DFT results

At the PET-OMat-S (machine-learned potential) level, Ga5In3P8 (P3m1) shows a lowest optical phonon at the zone centre (negative if imaginary) of 31.69 cm⁻¹, a mean lattice thermal conductivity at 300 K of 28.31 W/(m K), a lattice thermal conductivity across the c axis at 300 K of 33.00 W/(m K), a lattice thermal conductivity along the c axis at 300 K of 18.95 W/(m K) and a mean lattice thermal conductivity at 300 K with a single isotope of each element of 29.01 W/(m K).